DFT results

Task: estimate the PBEsol on HSE06 geometries result for a complex of Au on a lattice site and a F interstitial defect in c-Si (charge 0, spin 1, about Cs symmetry, nucleus: Si with 4 Si at 2.36 Å, 3.71 Å from the atom with the most spin, mean of 4 alike) (remark: the ground state is unsure; the isotropic part lacks core polarization).
Answer: Fermi-contact hyperfine coupling a for silicon-29 -6.82 MHz and anisotropic HF interaction constant b for ²⁹Si (defined by A∥ = a + 2b) -1.27 MHz

Task: estimate the r2SCAN on HSE06 geometries result for a complex of a F-for-C substitution and an O interstitial defect in 4H-SiC [P6_3mc] (4H polytype, charge 0, spin 1/2, on the quasi-cubic site of C, about Cs symmetry, nucleus: Si with 4 C at 1.88 to 1.92 Å, 2.85 Å from the atom with the most spin, mean of 2 alike) (remark: probably depends on the cell's size; the isotropic part lacks core polarization).
Answer: Fermi-contact hyperfine coupling a for silicon-29 -32.2 MHz and anisotropic HF interaction constant b for ²⁹Si (defined by A∥ = a + 2b) -2.75 MHz

Q: What does HSE06 give for P on Si's site in β-Si3N4 [P63/m] (charge 0, spin 1/2, about C1 symmetry, nucleus: Si with 4 N at 1.73 Å, 4.9 Å from the atom with the most spin) (remark: this charge is never the stable one; the isotropic part lacks core polarization)?
A: The Fermi-contact hyperfine coupling a for silicon-29 is -35.2 MHz and the anisotropic HF interaction constant b for ²⁹Si (defined by A∥ = a + 2b) is -1.86 MHz.

Task: estimate the HSE06 result for a complex of a B-for-Si substitution and a N vacancy in Si2N2O [Cmc2_1] (charge -1, spin 1/2, about C1 symmetry, nucleus: Si with 1 O at 1.65 Å, 2 N at 1.74 to 1.77 Å and 1 Si at 2.48 Å, 3.43 Å from the atom with the most spin) (remark: this charge is never the stable one; the isotropic part lacks core polarization).
Answer: Fermi-contact hyperfine coupling a for silicon-29 -474 MHz and anisotropic HF interaction constant b for ²⁹Si (defined by A∥ = a + 2b) -19.7 MHz